Calculated properties

| compound | space group | system | functional | remark | substitution energy E_sub [eV] |
|---|---|---|---|---|---|
| orthorhombic Bi2TiO5 | Cmc21 | P at the O position (1-fold site), 1 out of 20 | HSE06 | - | 5.49 |
| monoclinic Cs2In2As2O | C2/m | Se at the As position, 1 out of 8 | PET-MAD-S 1.6 (machine-learned potential) | - | -0.72 |
| monoclinic Al4Zr2C5 | C2/m | Sc at the Zr position, 1 out of 6 | PET-OMat-S (machine-learned potential) | - | 0.59 |
| trigonal TaNbW4 | P-3m1 | Pb at the Ta position, 1 out of 6 | PBEsol | - | 3.21 |
| tetragonal Sr2Pd3AuGa4 | P-4m2 | Al at the Ga position (site 1 of 3), 1 out of 16 | r2SCAN+SOC | doubtful: it includes the strain energy of another functional's geometry | -0.07 |
| tetragonal Sc3VRu4 | P4/mmm | Nb at the Sc position (14-fold site), 1 out of 12 | r2SCAN+SOC | doubtful: it includes the strain energy of another functional's geometry | -0.16 |
| monoclinic KH3O2 | P21/c | Ba at the K position, 1 out of 8 | optB88-vdW | doubtful: it includes the strain energy of another functional's geometry | 0.75 |
| 6R-tantalum diselenide | - | Rh at the Ta position (site 1 of 2), 1 out of 8 | rVV10 | - | 0.81 |
| cubic Nb6MoSn | Pm-3 | Pb at the Sn position, 1 out of 4 | r2SCAN+SOC | - | 0.97 |
| trigonal TaTi5C4Si2 | P-3m1 | W at the Ti position (site 1 of 3), 1 out of 20 | r2SCAN | - | 1.39 |
| L12 Mn3Ge | Pm-3m | Sn substituting for Mn, 1 in 24 | HSE06 | doubtful: it includes the strain energy of another functional's geometry | -0.83 |
| phosphorus (P) | - | O at a substitutional site in a sheet, 1 out of 48 | PBEsol | - | -0.75 |
| tetragonal Y5Pd4In | P4/mmm | La at the Y position (14-fold site), 1 out of 20 | r2SCAN | - | 0.34 |
| Ge2Sb4S3Te5 | Cm | P substituting for S (site 1 of 3), 1 in 9 | LDA | doubtful: it includes the strain energy of another functional's geometry | 0.93 |
| SnSb2Te4 | R-3m | Au substituting for Sn, 1 in 4 | optB86b-vdW | doubtful: it includes the strain energy of another functional's geometry | 0.95 |
| rhombohedral LaGaO3 | R-3c | Cr substituting for Ga, 1 in 8 | HSE06 | - | -1.25 |
| monoclinic Y2PdGa | P21/m | Zn at the Pd position, 1 out of 8 | r2SCAN+SOC | doubtful: it includes the strain energy of another functional's geometry | 1.08 |
| tetragonal ScRuPtSn | I-4m2 | Ge at the Sn position, 1 out of 8 | HSE06 | doubtful: it includes the strain energy of another functional's geometry | 0.27 |
| tetragonal Pt3Al | P4/mbm | Pb at the Al position, 1 out of 8 | r2SCAN | - | 2.91 |
| tetragonal Ag2GaSnSe4 | I-4 | Mn at the Ag position (site 1 of 2), 1 out of 10 | HSE06 | - | -1.50 |
| C15 lanthanum dialuminide | - | Cd at the Al position, 1 out of 32 | r2SCAN+SOC | - | 0.33 |
| rhombohedral silver indium selenide (AgInSe2) | R-3m | Pb at the Ag position, 1 out of 7 | MS-B86bl | doubtful: it includes the strain energy of another functional's geometry | -0.93 |
| ScIn2CrO6 | R3 | Sn substituting for In (site 2 of 2), 1 in 8 | r2SCAN | - | 1.65 |
| tetragonal lead diselenide (PbSe2) | I4/mcm | Sb at the Se position, 1 out of 16 | OFR2 | doubtful: it includes the strain energy of another functional's geometry | 0.92 |